Computed values

Calculations on titanium at the Σ7 twist grain boundary on the (0001) plane of hcp ruthenium (substituting for Ru, 0.75 solute atoms per nm²) with LAK + Landauer transport (remark: the same calculation in r2SCAN missed its lab check on pure metals' clean boundaries; may not be converged) yield an excess specific resistance relative to the clean boundary of 0.018 fΩ m², an ASR (area-specific resistance) of 0.651 fΩ m², an electron reflection coefficient R (mean) of 52.4 % and a ballistic Landauer conductance per unit area of 0.8053 ×10¹⁵ S/m².
With r2SCAN + Landauer transport, we obtain for the Zn-decorated Σ17 [001](530) symmetric tilt GB of bcc-Mo (substituting for Mo, 3.46 solute atoms per nm²) (remark: this method missed its lab check on pure metals' clean boundaries; may not be converged) an excess specific resistance relative to the clean boundary of 0.009 fΩ m², an ASR (area-specific resistance) of 0.870 fΩ m², an electron reflection coefficient R (mean) of 51.0 % and a ballistic Landauer conductance per unit area of 0.5868 ×10¹⁵ S/m².